amorphous In-Ga-Zn oxide (In:Ga:Zn = 3:1:2), O atom (bonded to 1 In, 1 Ga and 1 Zn; 3.91 Å from the defect) at interstitial H (charge -1; as H on metal; nearest metals In at 1.8 Å, Zn at 1.8 Å, In at 2.8 Å, Zn at 2.8 Å and Zn at 3.0 Å) | r2SCAN meta-GGA (remark: not checked against measurements; a learned potential made the glass; usually not the lowest form at this charge; includes a lasting rearrangement of the glass; without the cell's charged background, about 0.2 eV higher per unit of positive charge; with the core hole its sign may differ) | initial-state O 1s binding-energy shift (relative to its element's mean in the defect-free film) -0.16 eV | initial-state O 1s binding-energy shift (relative to the same atom without the defect) 0.08 eV
indium zinc oxide (amorphous, 1 In per 3 Zn), O atom (bonded to 1 In and 3 Zn; to 1 In and 4 Zn without the defect; 3.76 Å from the defect) at interstitial H (charge -1; as a hydroxyl; nearest metals Zn at 2.3 Å, Zn at 2.4 Å, In at 2.7 Å, Zn at 2.7 Å and Zn at 2.8 Å) | r2SCAN meta-GGA (remark: not checked against measurements; a learned potential made the glass; it may ionize in a larger cell; metals trap two of the electrons, and in HSE06 such forms are almost never as stable as charge +1; without the cell's charged background, about 0.2 eV higher per unit of positive charge; with the core hole its sign may differ) | initial-state O 1s binding-energy shift (relative to its element's mean in the defect-free film) -0.18 eV | initial-state O 1s binding-energy shift (relative to the same atom without the defect) -0.05 eV
amorphous phase of In-Ga-Zn-O with 1:4:1 cation stoichiometry, O atom (neighbours Ga at 1.94 Å (which has 4 O), Ga at 1.95 Å (4 O), Ga at 2.06 Å (5 O), Zn at 2.31 Å (5 O)), no defects, quench #1 | r2SCAN meta-GGA (remark: not checked against measurements; a learned potential made the glass) | initial-state O 1s binding-energy shift (relative to its element's mean in the defect-free film) 1.32 eV
indium zinc oxide (amorphous, 1 In per 2 Zn), O atom (bonded to 1 In and 2 Zn; 2.83 Å from the defect) at interstitial H (charge -1; as a hydroxyl; nearest metals Zn at 2.4 Å, In at 2.4 Å, In at 2.8 Å, Zn at 3.0 Å and In at 3.0 Å) | r2SCAN meta-GGA (remark: not checked against measurements; a learned potential made the glass; it may ionize in a larger cell; metals trap two of the electrons, and in HSE06 such forms are almost never as stable as charge +1; without the cell's charged background, about 0.2 eV higher per unit of positive charge; with the core hole its sign may differ) | initial-state O 1s binding-energy shift (relative to its element's mean in the defect-free film) -0.29 eV | initial-state O 1s binding-energy shift (relative to the same atom without the defect) 0.01 eV
amorphous In-Ga oxide (In:Ga = 3:1), O atom (bonded to 2 In and 2 Ga; 2.79 Å from the defect) at an O vacancy holding one H (charge -1; as H on metal; the missing O was bonded to 3 In and 1 Ga; nearest metals Ga at 1.3 Å, In at 1.7 Å, In at 2.6 Å, In at 2.6 Å and In at 3.7 Å) | r2SCAN meta-GGA (remark: not checked against measurements; a learned potential made the glass; metals trap two of the electrons, and in HSE06 such forms are almost never as stable as charge +1; without the cell's charged background, about 0.2 eV higher per unit of positive charge; with the core hole its sign may differ) | initial-state O 1s binding-energy shift (relative to its element's mean in the defect-free film) 0.54 eV | initial-state O 1s binding-energy shift (relative to the same atom without the defect) -0.19 eV
reduced-density amorphous InGaZnO<sub>4</sub> (ρ = 5.24 g cm⁻³), O atom (bonded to 2 In and 2 Ga; to 1 In and 2 Ga without the defect; 2.61 Å from the defect) at interstitial H (charge -1; as H on metal; nearest metals Ga at 1.5 Å, Zn at 2.7 Å, Ga at 2.8 Å, Ga at 3.0 Å and In at 3.0 Å) | r2SCAN meta-GGA (remark: not checked against measurements; a learned potential made the glass; usually not the lowest form at this charge; without the cell's charged background, about 0.2 eV higher per unit of positive charge; with the core hole its sign may differ) | initial-state O 1s binding-energy shift (relative to its element's mean in the defect-free film) -0.01 eV | initial-state O 1s binding-energy shift (relative to the same atom without the defect) 0.02 eV
amorphous In-Ga-Zn oxide (In:Ga:Zn = 1:3:2), O atom (of a hydroxyl; neighbours Ga at 1.88 Å (which has 4 O), Zn at 1.97 Å (4 O), Zn at 2.39 Å (5 O); H at 0.981 Å; 0.98 Å from the defect) at interstitial H (charge +1; as a hydroxyl; nearest metals Ga at 2.3 Å, Zn at 2.4 Å, Zn at 2.7 Å, Zn at 2.7 Å and Ga at 3.2 Å) | r2SCAN meta-GGA (remark: not checked against measurements; a learned potential made the glass; without the cell's charged background, about 0.2 eV higher per unit of positive charge; with the core hole its sign may differ) | initial-state O 1s binding-energy shift (relative to its element's mean in the defect-free film) 1.29 eV | initial-state O 1s binding-energy shift (relative to the same atom without the defect) 2.01 eV
amorphous phase of In-Ga-Zn-O with 3:1:1 cation stoichiometry, O atom (bonded to 1 In, 1 Ga and 2 Zn; 3.40 Å from the defect) at an O vacancy holding one H (charge +1; as H on metal; the missing O was bonded to 2 In and 1 Zn; nearest metals In at 1.8 Å, Zn at 1.9 Å, In at 2.1 Å, In at 3.3 Å and Zn at 3.4 Å) | r2SCAN meta-GGA (remark: not checked against measurements; a learned potential made the glass; includes a lasting rearrangement of the glass; without the cell's charged background, about 0.2 eV higher per unit of positive charge; with the core hole its sign may differ) | initial-state O 1s binding-energy shift (relative to its element's mean in the defect-free film) 0.52 eV | initial-state O 1s binding-energy shift (relative to the same atom without the defect) -0.30 eV
amorphous In-Ga-Zn oxide (In:Ga:Zn = 1:1:4), O atom (bonded to 1 Ga and 2 Zn; to 1 In, 1 Ga and 1 Zn without the defect; 3.57 Å from the defect) at interstitial H (charge +1; as a hydroxyl; nearest metals In at 2.5 Å, Zn at 2.5 Å, Zn at 2.5 Å, Zn at 2.7 Å and In at 2.8 Å) | r2SCAN meta-GGA (remark: not checked against measurements; a learned potential made the glass; includes a lasting rearrangement of the glass; without the cell's charged background, about 0.2 eV higher per unit of positive charge; with the core hole its sign may differ) | initial-state O 1s binding-energy shift (relative to its element's mean in the defect-free film) 0.47 eV | initial-state O 1s binding-energy shift (relative to the same atom without the defect) 0.65 eV
amorphous phase of In-Ga-Zn-O with 4:1:1 cation stoichiometry, O atom (bonded to 3 In and 1 Zn; 3.21 Å from the defect) at interstitial H (charge -1; as H on metal; nearest metals In at 1.8 Å, In at 1.9 Å, Zn at 3.1 Å, In at 3.3 Å and Ga at 3.3 Å) | r2SCAN meta-GGA (remark: not checked against measurements; a learned potential made the glass; usually not the lowest form at this charge; without the cell's charged background, about 0.2 eV higher per unit of positive charge; with the core hole its sign may differ) | initial-state O 1s binding-energy shift (relative to its element's mean in the defect-free film) 0.19 eV | initial-state O 1s binding-energy shift (relative to the same atom without the defect) -0.38 eV
amorphous phase of In-Ga-Zn-O with 2:1:1 cation stoichiometry, O atom (bonded to 1 In, 1 Ga and 1 Zn; to 1 In, 2 Ga and 1 Zn without the defect; 1.59 Å from the defect) at interstitial H (charge +1; as a hydroxyl; nearest metals Ga at 2.5 Å, Zn at 2.6 Å, In at 2.7 Å, Zn at 2.8 Å and In at 3.0 Å) | r2SCAN meta-GGA (remark: not checked against measurements; a learned potential made the glass; includes a lasting rearrangement of the glass; without the cell's charged background, about 0.2 eV higher per unit of positive charge; with the core hole its sign may differ) | initial-state O 1s binding-energy shift (relative to its element's mean in the defect-free film) -0.08 eV | initial-state O 1s binding-energy shift (relative to the same atom without the defect) 0.05 eV
amorphous Ga-Zn oxide (Ga:Zn = 2:1), O atom (of a hydroxyl; neighbours Ga at 1.91 Å (which has 4 O), Ga at 2.02 Å (4 O); H at 0.975 Å; 0.97 Å from the defect) at an O vacancy holding two H (charge +2; as one H on metal and a hydroxyl; the missing O was bonded to 3 Ga; nearest metals Ga at 1.6 Å, Ga at 2.0 Å, Ga at 2.7 Å, Ga at 3.4 Å and Ga at 3.4 Å) | r2SCAN meta-GGA (remark: not checked against measurements; a learned potential made the glass; includes a lasting rearrangement of the glass; without the cell's charged background, about 0.2 eV higher per unit of positive charge; with the core hole its sign may differ) | initial-state O 1s binding-energy shift (relative to its element's mean in the defect-free film) 1.08 eV | initial-state O 1s binding-energy shift (relative to the same atom without the defect) 0.46 eV
amorphous In-Ga oxide (In:Ga = 2:1), O atom (bonded to 3 In and 1 Ga; to 2 In and 1 Ga without the defect; 2.80 Å from the defect) at an O vacancy holding two H (charge 0; as two H on metals; the missing O was bonded to 3 In and 1 Ga; nearest metals Ga at 1.9 Å, In at 2.2 Å, In at 2.3 Å, In at 2.5 Å and In at 3.4 Å) | r2SCAN meta-GGA (remark: not checked against measurements; a learned potential made the glass; with the core hole its sign may differ) | initial-state O 1s binding-energy shift (relative to its element's mean in the defect-free film) 0.69 eV | initial-state O 1s binding-energy shift (relative to the same atom without the defect) 0.02 eV
amorphous phase of In-Ga-Zn-O with 1:3:6 cation stoichiometry, O atom (bonded to 1 Ga and 3 Zn; 3.90 Å from the defect) at interstitial H (charge +1; as a hydroxyl; nearest metals Ga at 2.4 Å, In at 2.6 Å, In at 2.6 Å, Zn at 2.7 Å and Zn at 2.9 Å) | r2SCAN meta-GGA (remark: not checked against measurements; a learned potential made the glass; without the cell's charged background, about 0.2 eV higher per unit of positive charge; with the core hole its sign may differ) | initial-state O 1s binding-energy shift (relative to its element's mean in the defect-free film) 0.43 eV | initial-state O 1s binding-energy shift (relative to the same atom without the defect) 0.06 eV
a-Ga<sub>2</sub>O<sub>3</sub>, O atom (bonded to 3 Ga; 3.63 Å from the defect) at interstitial H (charge -1; as a hydroxyl; nearest metals Ga at 2.4 Å, Ga at 2.4 Å, Ga at 2.5 Å, Ga at 2.8 Å and Ga at 3.2 Å) | r2SCAN meta-GGA (remark: not checked against measurements; a learned potential made the glass; metals trap two of the electrons, and in HSE06 such forms are almost never as stable as charge +1; includes a lasting rearrangement of the glass; without the cell's charged background, about 0.2 eV higher per unit of positive charge; with the core hole its sign may differ) | initial-state O 1s binding-energy shift (relative to its element's mean in the defect-free film) -0.02 eV | initial-state O 1s binding-energy shift (relative to the same atom without the defect) 0.20 eV
a-In<sub>2</sub>O<sub>3</sub>, O atom (bonded to 4 In; 3.07 Å from the defect) at interstitial H (charge -1; as H on metal; nearest metals In at 1.8 Å, In at 2.0 Å, In at 2.8 Å, In at 3.2 Å and In at 3.3 Å) | r2SCAN meta-GGA (remark: not checked against measurements; a learned potential made the glass; usually not the lowest form at this charge; without the cell's charged background, about 0.2 eV higher per unit of positive charge; with the core hole its sign may differ) | initial-state O 1s binding-energy shift (relative to its element's mean in the defect-free film) 0.22 eV | initial-state O 1s binding-energy shift (relative to the same atom without the defect) 0.01 eV